DFT results

Within HSE06, an Au atom occupying a Si lattice site (Au_Si) in zinc-blende Ge₀.₅Si₀.₅ (remark: unreliable, as a larger cell changes the relaxation energy greatly) is found to have a ⟨ħω⟩ (h⁺ capture, initial q = -1) of 30 meV.
Within DD-RSH-CAM, a W interstitial (Wᵢ) in zinc-blende boron phosphide [F4̄3m, No. 216] (remark: a lower state may be missing; unreliable, as a larger cell changes the relaxation energy greatly; this method missed its lab check on levels) is found to have an average phonon energy for electron capture in charge state +1 of 29 meV.